Computed values

According to GGA-PBEsol, TaRh3 [R-3m] has an elastic tensor component C33 of 576.0 GPa, an elastic tensor component C44 of 158.6 GPa, a ν_VRH of 0.251, a longitudinal sound velocity v_l (polycrystalline) of 6.080 km s⁻¹, a transverse elastic wave velocity in the polycrystal of 3.507 km s⁻¹ and a Θ_D (elastic) of 478.5 K.

At the r²SCAN+rVV10 level, a sheet of CdCl2-type CoCl2 (3L) shows a largest on-site spin moment of 2.625 μ_B.

In the lab, CaNb2O6 (Pbcn) shows a density of 4.76 g/cm³ (from XRD lattice parameters). At the HSE level, CaNb2O6 [C2/m] shows an a-axis lattice constant of 9.978 Å, a length of lattice vector b of 3.811 Å, a unit-cell edge length c of 7.245 Å, a density ρ of 4.312 g/cm³, an average nearest-neighbor distance of 1.906 Å and a lattice parameter β (conventional cell) of 115.9 °.

At the r²SCAN level, the Hf4CuZn(101) surface [P4/mcc] (film thickness 5.9 Å) shows a WF of 3.77 eV.